Simulation summary

With ωB97M-V without VV10//ωB97X-D3(BJ), we obtain for gaseous SbO2Cl (name: chlorodioxoantimony) (remark: not checked against measurements) a mean static electronic polarizability of 8.65 Å³.
Calculations on a Ge-for-Mg substitution in cubic magnesium oxide in Fm-3m (charge state q = 0) with HSE06 (partly with r2SCAN force constants) + T-matrix (remark: not checked against measurements) yield a resonant phonon-scattering frequency of 4.4 THz.
Calculations on the AcBbA BcCaB → AcBbA CaAbC sliding pathway of bilayer α-In2Se3 with its four-coordinate sides face to face (compressed along the stacking direction at 2 GPa, stacking written bottom first, anions in caps) with r2SCAN+rVV10 (remark: not checked against measurements) yield a magnitude of the electrostatic potential step across a lone α-In2Se3 layer on this lattice of 1.364 V.
Calculations on B diffusion into the Rh(111) surface (boron at 1.8 atoms per nm², moving from its lowest energy minimum at depths up to 2.15 Å to its lowest at depths of 2.15 to 4.3 Å) with r2SCAN+rVV10 on rescaled rev-vdW-DF2 geometries (remark: not checked against measurements; the slab may have a lower magnetic state) yield an overall barrier (without zero-point energy) of 3.08 eV.
With HSE06, we obtain for Sb on N's site in β-Si3N4 in P63/m (in its lowest form at each charge) (remark: not checked against measurements) a transition level above valence band (0/-2) of 4.71 eV, a pressure coefficient of the transition level's height above the valence band (0/-2) of -4 meV/GPa and a pressure coefficient of the transition level's depth below the conduction band (0/-2) of 17 meV/GPa.
Calculations on Ce-substituted ZrO2 (monoclinic, P21/c) with a Ce cation fraction of 6.25% (epitaxial constraint: polar phase (111), biaxial strain +2%, orientation of lowest energy for this phase, 1 SQS, Zr30Ce2O64) with LDA (remark: not checked against measurements) yield a shortest edge of the pseudocubic cell of 4.953 Å, a middle edge of the pseudocubic cell of 5.090 Å and a longest edge of the pseudocubic cell of 5.320 Å.
With r2SCAN-D4//ωB97X-D3(BJ), we obtain for the gas-phase dissociative ionization e⁻ + TiF4(NCMe) → TiF4 + MeCN⁺ + 2 e⁻ (NCMe: acetonitrile) (remark: not checked against measurements) a thermochemical threshold energy at 0 K of 12.21 eV.
Calculations on gaseous CrOBr3⁻ (triplet, anion of: tribromooxochromium) with ωB97X-D3(BJ) yield a zero-point energy of 0.166 eV, a lowest harmonic wavenumber of 66 cm-1 and a highest harmonic wavenumber of 1109 cm-1.